{"formula": "ZnIn2GeO6", "sg": "R3", "xc": "r2SCAN+D3(BJ)", "ΔHf [eV per atom]": -1.8}
{"formula": "Pd2SrGeP", "sg": "I4mm, #107", "xc": "r2SCAN+SOC", "ΔHf [eV per atom]": -0.8}
{"formula": "Rb2CaMgSb2", "sg": "P-4m2", "xc": "optB88-vdW", "remark": "doubtful: it includes the strain energy of another functional's geometry", "ΔHf [eV per atom]": -0.8}
{"formula": "MgHg2STe2", "sg": "Cm, #8", "xc": "hybrid DFT (HSE06)", "remark": "doubtful: it includes the strain energy of another functional's geometry", "ΔHf [eV per atom]": -0.5}
{"formula": "CaLaAgCu", "sg": "F-43m", "xc": "hybrid DFT (HSE06)", "remark": "doubtful: it includes the strain energy of another functional's geometry", "ΔHf [eV per atom]": -0.2}
{"formula": "PdCoNb4Ti6", "sg": "I4/mmm, #139", "xc": "DFT (r2SCAN)", "ΔHf [eV per atom]": -0.1}
{"formula": "K2Te", "sg": "P4/nmm, #129", "xc": "SG4", "ΔHf [eV per atom]": -0.9}
{"formula": "WK2O4", "sg": "Fd-3m, #227", "lab value": "WK2O4 (monoclinic, C2/m): formation enthalpy = -1580 kJ/mol", "xc": "DFT-PBEsol", "ΔHf [eV per atom]": -2.2}
{"formula": "CdNaRbTe2", "sg": "I-4m2, #119", "xc": "SevenNet-0+D3(BJ) (machine-learned potential)", "ΔHf [eV per atom]": -0.8}
{"formula": "SnPt3S8", "sg": "C2/m", "xc": "optB88-vdW", "ΔHf [eV per atom]": -0.6}
{"formula": "RuIrCaGe2", "sg": "I-4m2, #119", "xc": "PET-OMAD-S (machine-learned potential)", "ΔHf [eV per atom]": -0.6}
{"formula": "WSSe", "sg": "C2/m, #12", "xc": "optPBE-vdW", "ΔHf [eV per atom]": -0.5}
{"formula": "V2Rh3Ir3", "sg": "P-6m2", "xc": "hybrid DFT (HSE06)", "remark": "doubtful: it includes the strain energy of another functional's geometry", "ΔHf [eV per atom]": -0.6}
{"formula": "MoHfC2", "sg": "R3m, #160", "xc": "mBEEF", "ΔHf [eV per atom]": -0.5}
{"formula": "Nb5Ti", "sg": "P-6m2, #187", "xc": "DFT (r2SCAN)", "ΔHf [eV per atom]": 0.2}
{"formula": "ZnCuTiMg", "sg": "F-43m, #216", "xc": "WC", "ΔHf [eV per atom]": -0.1}
{"formula": "InZnAg2", "sg": "Cmmm, #65", "xc": "hybrid DFT (HSE06)", "ΔHf [eV per atom]": 0.0}
{"formula": "YLi5O4", "sg": "C2/m, #12", "xc": "DFT (r2SCAN)", "ΔHf [eV per atom]": -2.3}
{"formula": "BeCu2GeSe2S2", "sg": "C2", "xc": "r2SCAN+rVV10", "ΔHf [eV per atom]": -0.5}
{"formula": "ordered ZnSe0.75Te0.25", "sg": "Pmm2, #25", "xc": "r2SCAN+rVV10", "ΔHf [eV per atom]": -0.6}
{"formula": "Cs2PbMnBr6", "sg": "P-3m1", "xc": "r2SCAN+rVV10", "ΔHf [eV per atom]": -1.7}
{"formula": "V4Mo2N3", "sg": "C2", "xc": "DFT (r2SCAN)", "ΔHf [eV per atom]": -0.8}
{"formula": "MgSn2", "sg": "R32", "xc": "DFT (LDA)", "ΔHf [eV per atom]": 0.0}
{"formula": "ZnTi3C", "sg": "P6_3/mmc, #194", "xc": "PET-OMat-S (machine-learned potential)", "ΔHf [eV per atom]": -0.4}